Simulation summary

crystal, symmetry, system, observed, theory, remark, defect formation enthalpy ΔHf [eV]
TaNbO5 (tantalum niobium oxide), Pm, "neutral oxygen-site vacancy (site 5 of 5), 28-atom cell, μi = μi(pure element)", -, SevenNet-0 (machine-learned potential), -, 4.7
BaAg2O2 (barium silver oxide), I41/amd, "neutral silver interstitial, 30-atom cell, μi = μi(pure element)", -, r²SCAN+rVV10, -, 2.3
InGaMgO4 (indium gallium magnesium oxide), R3m, "neutral magnesium interstitial, 28-atom cell, μi = μi(pure element)", -, SevenNet-l3i5+D3(BJ) (machine-learned potential), -, 1.9
GeSi3, Cmcm, "neutral silicon interstitial, 32-atom simulation cell, Si-rich chemical potentials", -, PBEsol, doubtful, 3.1
ScNbC2, R-3m, "neutral C vacancy, under -0.5% of biaxial strain in the (0001) plane ({111} on the underlying cubic axes), 28-atom cell, from the pure elements", -, r2SCAN, -, 0.6
Mo3CrN4 (molybdenum chromium nitride), P-3m1, "neutral nitrogen interstitial, 32-atom cell, μi = μi(pure element)", -, MACE-MPA-0 (machine-learned potential), -, 2.7
3R graphite (C), -, "neutral vacancy, 32-atom cell, μi = μi(pure element)", "C (graphite, P63/mmc): vacancy formation energy = 7 eV (experimental estimate)", SCC-DFTB+LJ (tight binding), doubtful: it includes the strain energy of another functional's geometry, 8.2
Mo-Ag compound Mo3Ag, P2/m, "neutral antisite molybdenum on the silver sublattice, 24-atom simulation cell, Mo-rich chemical potentials", -, PBEsol, -, 0.5